LDA+U gives CrAlO2Cl2 (space group Pmm2) a maximum local spin moment of 3.025 Bohr magnetons.

GGA-PBEsol gives Hf3CN2 (space group Immm) a calculated density of 13.70 g/cm3, an average nearest-neighbour interatomic distance of 2.256 Å, a unit-cell edge length a of 3.207 Å, a cell parameter along the b axis of 4.522 Å, a c-axis length of 9.622 Å and an average distance from N to its 6 nearest neighbors of 2.271 Å.

GGA-PBEsol gives MgZnSn2O6 (space group R3) a mean high-frequency relative permittivity of 4.303 and a static refractive index n(0) averaged over directions of 2.074.

PBE+D3 gives ordered LuGa0.5Al0.5O3 (space group C2/m) a me* of 0.37 m_0.

r²SCAN+rVV10 gives a freestanding sheet of GeBi2Te4 (space group R3m) (2 layers) (remark: doubtful: so small a gap may close between the k-points) a computed energy band gap of 0.05 eV. In experiments on bulk GeBi2Te4 (R-3m), the band gap is 0.2 eV (0 K).

GGA-PBE predicts that N incorporated on the O sublattice (N_O) (4-fold site) in fergusonite yttrium orthoniobate (12.5% N) has a total spin moment per cell of 1 Bohr magnetons.

GGA-PBE predicts that a neutral As-on-Ga antisite defect (As_Ga) in In2GaSbAs2 (space group P3m1) (24-atom cell, from the pure elements) (remark: doubtful) has a defect formation enthalpy ΔHf of 1.28 eV.

GGA-PBEsol gives Au incorporated on the Pd sublattice (Au_Pd) in pyrite-type palladium diselenide (1 in 8) a unit-cell edge length a of 6.185 Å, a mean dopant–neighbour distance over the 6 closest atoms of 2.680 Å and a ΔV_atom/V_atom of 1.682 %.